DFT results

| formula | system | method | remark | result |
|---|---|---|---|---|
| HF2⁻ attack on a MoO2(OH)-OMoO2OH cluster representing MoO3 with Mo–O bond rupture in aqueous medium | microsolvated by 6 additional H2O, etchant at 1 M, associative route (new group binds the metal first), not the lowest identified | LC-ωPBE-D3(BJ)/SMD//B3LYP-D4 | this method missed its lab check; the metal has fewer neighbors than in many solids, so may react far more easily than its film; the metal may hold too few waters; ωB97M-V's barriers on metals are below measured ones; forms with a further bridge, which can be much lower, were left out | Gibbs free energy barrier at 25 °C (largest rise from the reactants or any preceding minimum) 31.3 kJ mol⁻¹ |
| aqueous cleavage of the Si-O bond of Si(OSiH3)2(O⁻)-OSiH3 (a cluster model of SiO2 in an alkali) by HF with H3O⁺ | 3 extra explicit H2O, [preassociated etchant] = 1 M, associative mechanism | ωB97M-V/C-PCM//B3LYP-D4 | this method missed its lab check | Gibbs free energy barrier at 25 °C (largest rise from the reactants or any preceding minimum) 44.0 kJ mol⁻¹; base-10 logarithm of the per-bond Eyring rate in s⁻¹ at 25 °C and a pre-associated etchant concentration of 1 mol L⁻¹ 5.1 |
| wet-etch step in which aqueous F⁻ breaks the Si-Ge bond of the SiGe cluster model Si(GeH3)(SiH3)(OH)-GeH3 | explicit solvation by 3 further H2O, 1 mol dm⁻³ etchant, by an associative mechanism | ωB97M-V/SMD//B3LYP-D4 | this method missed its lab check; ωB97M-V's barriers for Ge and SiGe are far above those from measured etch rates | Gibbs free energy barrier at 25 °C (largest rise from the reactants or any preceding minimum) 41.8 kJ mol⁻¹; log10 k (Eyring, per bond, k in s⁻¹, 25 °C, 1 M etchant) 5.5; base-10 logarithm of the second-order rate constant per bond in L/(mol·s) from the Eyring equation at 25 °C and infinite dilution 5.5 |
| Si-Si bond oxidation in an aqueous medium with HO2⁻ as the oxidant (silicon represented by a SiHF2-SiH3 cluster) | 3 further explicit waters, etchant at 1 mol/L, a second alternative to the lowest path found, multistep oxidation | r2SCAN-D4/SMD//B3LYP-D4 | this method missed its lab check; rough, as a constrained structure stands in for a saddle | Gibbs free energy barrier at 25 °C (largest rise from the reactants or any preceding minimum) 18.5 kJ mol⁻¹ |
| the aqueous cleavage of the Si-N bond of Si(OH)2F-NHSiH3 (a cluster model of silicon nitride) by two HF | 3 further explicit waters, etchant at 1 mol/L, its parts already together, associative path | r2SCAN-D4/SMD//B3LYP-D4 | this method missed its lab check; ωB97M-V's Si-N barriers are far below those from measured etch rates | Gibbs free energy barrier at 25 °C (largest rise from the reactants or any preceding minimum) 38.0 kJ mol⁻¹; base-10 logarithm of the per-bond Eyring rate in s⁻¹ at 25 °C and a pre-associated etchant concentration of 1 mol L⁻¹ 6.1 |
| H3PO4-assisted hydrolysis of the Si-H bond of Si(OSiH3)2(SiH3)-H in aqueous solution (cluster model of silicon's native oxide) | explicit solvation by 3 further H2O, 1 mol dm⁻³ etchant, by an associative mechanism | ωB97M-V/C-PCM//B3LYP-D4 | this method missed its lab check | Gibbs free energy barrier at 25 °C (largest rise from the reactants or any preceding minimum) 106.8 kJ mol⁻¹; log10 k (Eyring, per bond, k in s⁻¹, 25 °C, 1 M etchant) -5.9 |
| the aqueous cleavage of the Si-N bond of Si(NH2)2(OH)-NHSiH3 (a cluster model of silicon nitride) by H3PO4 | 1 further explicit water, etchant at 1 mol/L, an alternative to the lowest path found, associative path | ωB97M-V/SMD//B3LYP-D4 | this method missed its lab check; the vibrations don't confirm a saddle; ωB97M-V's Si-N barriers are far below those from measured etch rates | Gibbs free energy barrier at 25 °C (largest rise from the reactants or any preceding minimum) 40.8 kJ mol⁻¹ |
| aqueous oxidation of the Si-Si bond of Si(OH)3-SiH2PH2 (a cluster model of phosphorus-doped silicon) by HO2⁻ | multistep oxidation in 1 M etchant with 3 extra explicit solvent waters | ωB97M-V/C-PCM//B3LYP-D4 | this method missed its lab check | Gibbs free energy barrier at 25 °C (largest rise from the reactants or any preceding minimum) 35.3 kJ mol⁻¹; log10 k (Eyring, per bond, k in s⁻¹, 25 °C, 1 M etchant) 6.6 |
| aqueous cleavage of the Si-Cl bond of Si(SiH3)3-Cl (a cluster model of silicon after a halogen's etch) by HO2⁻ (keeping its O-O bond) | explicit solvation by 3 further H2O, 1 mol dm⁻³ etchant, by an associative mechanism | LC-ωPBE-D3(BJ)/SMD//B3LYP-D4 | this method missed its lab check; rough, as its top isn't a saddle | Gibbs free energy barrier at 25 °C (largest rise from the reactants or any preceding minimum) 19.3 kJ mol⁻¹; log10 k (Eyring, per bond, k in s⁻¹, 25 °C, 1 M etchant) 9.4 |
| hydrolytic cleavage of the silicon–oxygen bond of the SiO2 model compound Si(OH)F2-OSiH3 by H2O in an aqueous medium | 1 further explicit water, in pure water, an alternative to the lowest path found, associative path | r2SCAN-D4/SMD//B3LYP-D4 | this method missed its lab check | Gibbs free energy barrier at 25 °C (largest rise from the reactants or any preceding minimum) 56.2 kJ mol⁻¹ |
| oxidative attack of aqueous H2O2, accompanied by the F⁻ ion, on the Ge–Si bond of the SiGe model cluster Ge(SiH3)3-SiH3 | stepwise oxidation, alternative to the lowest path found, 3 added explicit waters, 1 M preassembled etchant | ωB97M-V/SMD//B3LYP-D4 | this method missed its lab check; rough, as a constrained structure stands in for a saddle; ωB97M-V's barriers for Ge and SiGe are far above those from measured etch rates | Gibbs free energy barrier at 25 °C (largest rise from the reactants or any preceding minimum) 86.3 kJ mol⁻¹ |
| aqueous HCl attack on the In-O bond joining In(OH)2(H2O) and OZn(OH)(H2O)2 in a cluster model of an In/Ga/Zn/Sn oxide like IGZO or ITO | microsolvated by 3 additional waters, etchant at 1 mol L⁻¹ with its components already associated, alternative to the lowest-energy path found, new group first adds to the metal | r2SCAN-D4/SMD//B3LYP-D4 | this method missed its lab check; the metal has fewer neighbors than in many solids, so may react far more easily than its film; the metal may hold too few waters; ωB97M-V's barriers on metals are below measured ones; forms with a further bridge, which can be much lower, were left out | Gibbs free energy barrier at 25 °C (largest rise from the reactants or any preceding minimum) 39.9 kJ mol⁻¹ |
| H3PO4-mediated Si–N bond cleavage in the Si(NH2)3-NH2 cluster model of SiN_x in water | explicit solvation by 2 further H2O, 1 mol dm⁻³ etchant, by an associative mechanism | ωB97M-V/C-PCM//B3LYP-D4 | this method missed its lab check; ωB97M-V's Si-N barriers are far below those from measured etch rates | Gibbs free energy barrier at 25 °C (largest rise from the reactants or any preceding minimum) 42.9 kJ mol⁻¹; log10 k (Eyring, per bond, k in s⁻¹, 25 °C, 1 M etchant) 5.3 |
| Si–Si bond oxidation by H2O2 in water (Si(OH)3-Si(GeH3)3 cluster model of SiGe) | multistep oxidation in 1 M etchant with 3 extra explicit solvent waters | ωB97M-V/C-PCM//B3LYP-D4 | this method missed its lab check | Gibbs free energy barrier at 25 °C (largest rise from the reactants or any preceding minimum) 106.7 kJ mol⁻¹; log10 k (Eyring, per bond, k in s⁻¹, 25 °C, 1 M etchant) -5.9 |
| Si–Ge bond oxidation in Si(OH)3-Ge(GeH3)3 (SiGe model cluster) by aqueous HO2⁻ | multistep oxidation in 1 M etchant with 3 extra explicit solvent waters | PBE0-D3(BJ)/SMD//B3LYP-D4 | this method missed its lab check; a structure keeps a stray imaginary mode; ωB97M-V's barriers for Ge and SiGe are far above those from measured etch rates | Gibbs free energy barrier at 25 °C (largest rise from the reactants or any preceding minimum) 40.2 kJ mol⁻¹; log10 k (Eyring, per bond, k in s⁻¹, 25 °C, 1 M etchant) 5.8 |
| the aqueous cleavage of the Si-O bond of Si(C2H5)(CH3)2-OSiH3 (a cluster model of a silylated oxide or low-k film) by acid hydrolysis with H3O⁺ | 3 further explicit waters, etchant at 1 mol/L, an alternative to the lowest path found, associative path | ωB97M-V/SMD//B3LYP-D4 | this method missed its lab check; probably too high, as the hydronium must stay beside the bond | Gibbs free energy barrier at 25 °C (largest rise from the reactants or any preceding minimum) 98.4 kJ mol⁻¹ |